Within harmonic transition-state theory on r²SCAN+rVV10//rev-vdW-DF2, the reaction Ir(acac)3* → Ir(CH3C(O)CC(CH3)O)(acac)2* + H* on Ir(111) precovered with 15.5 Si per nm² (1.61 nm² cell, acac: acetylacetonate) (remark: the same calculation in rev-vdW-DF2 missed its lab check on clean surfaces' barriers) is found to have a log10 of the forward rate constant in s⁻¹ (200 °C) of 11.6, a log10 of the forward rate constant in s⁻¹ (300 °C) of 11.4, a log10 of the forward rate constant in s⁻¹ (400 °C) of 11.3 and a log10 of the reaction probability per collision from the gas (300 °C) of -1.3. Within harmonic transition-state theory on RPBE//rev-vdW-DF2, PF3(ads) → PF2(ads) + F(ads) on Si-terminated CoSi2(111) is found to have a log10 of the forward rate constant in s⁻¹ (200 °C) of 1.9, a log10 of the forward rate constant in s⁻¹ (300 °C) of 3.8, a log10 of the forward rate constant in s⁻¹ (400 °C) of 5.1, a log10 of the backward rate constant in s⁻¹ (300 °C, per site at unit coverages) of 4.0 and a log10 of the reaction probability per collision from the gas (300 °C) of -8.2. SiH2Br2* → SiH2Br* + Br* on Mo(110) was studied in harmonic transition-state theory on rev-vdW-DF2 (remark: this method missed its lab check on barriers; it probably has a faster way to split; further bonds break past the saddle), where its log10 of the forward rate constant in s⁻¹ (200 °C) equals 12.3, its log10 of the forward rate constant in s⁻¹ (300 °C) equals 12.4, its log10 of the forward rate constant in s⁻¹ (400 °C) equals 12.5, its log10 of the backward rate constant in s⁻¹ (300 °C, per site at unit coverages) equals 2.9 and its log10 of the reaction probability per collision from the gas (300 °C) equals 0.0. the reaction Ru(Cp)* → Ru* + (Cp)* on Ru(0001) was studied in harmonic transition-state theory on rev-vdW-DF2 (remark: this method missed its lab check on barriers; DFT didn't follow the whole path), where its log10 of the forward rate constant in s⁻¹ (200 °C) equals 3.1, its log10 of the forward rate constant in s⁻¹ (300 °C) equals 4.6, its log10 of the forward rate constant in s⁻¹ (400 °C) equals 5.6 and its log10 of the backward rate constant in s⁻¹ (300 °C, per site at unit coverages) equals 4.5. CH2CO* → CH2C* + O* on Cu(111) was studied in harmonic transition-state theory on rev-vdW-DF2 (remark: this method missed its lab check on barriers), where its log10 of the forward rate constant in s⁻¹ (200 °C) equals -2.1, its log10 of the forward rate constant in s⁻¹ (300 °C) equals 0.3, its log10 of the forward rate constant in s⁻¹ (400 °C) equals 1.9, its log10 of the backward rate constant in s⁻¹ (300 °C, per site at unit coverages) equals 6.2 and its log10 of the reaction probability per collision from the gas (300 °C) equals -12.3. the dissociation of Al(CH3CH(CH2)CH3)2(acac)* into Al(CH3CH(CH2)CH3)(acac)* and CH3CH(CH2)CH3* on Al/Sc-terminated Al3Sc(111) (acac: acetylacetonate) was studied in harmonic transition-state theory on r²SCAN+rVV10//rev-vdW-DF2 (remark: the same calculation in rev-vdW-DF2 missed its lab check on barriers), where its log10 of the forward rate constant in s⁻¹ (200 °C) equals 0.2, its log10 of the forward rate constant in s⁻¹ (300 °C) equals 2.5, its log10 of the forward rate constant in s⁻¹ (400 °C) equals 4.1, its log10 of the backward rate constant in s⁻¹ (300 °C, per site at unit coverages) equals -0.7 and its log10 of the reaction probability per collision from the gas (300 °C) equals -3.2. Within harmonic transition-state theory on optB88-vdW//rev-vdW-DF2, the reaction Al(N(CH3)2)3F* → Al(N(CH3)2)2F* + N(CH3)2* on Al-terminated γ-TiAl(110) (remark: the same calculation in rev-vdW-DF2 missed its lab check on barriers) is found to have a log10 of the forward rate constant in s⁻¹ (200 °C) of 7.4, a log10 of the forward rate constant in s⁻¹ (300 °C) of 8.4, a log10 of the forward rate constant in s⁻¹ (400 °C) of 9.1 and a log10 of the backward rate constant in s⁻¹ (300 °C, per site at unit coverages) of 3.0. the reaction Ti(N(CH3)2)4* → Ti(N(CH3)2)3* + N(CH3)2* on Si-terminated C49-TiSi2(021) (axes a < c < b) was studied in harmonic transition-state theory on RPBE//rev-vdW-DF2 (remark: the reactant is unbound in this method, so this means little), where its log10 of the forward rate constant in s⁻¹ (200 °C) equals 10.2, its log10 of the forward rate constant in s⁻¹ (300 °C) equals 10.7 and its log10 of the forward rate constant in s⁻¹ (400 °C) equals 11.1.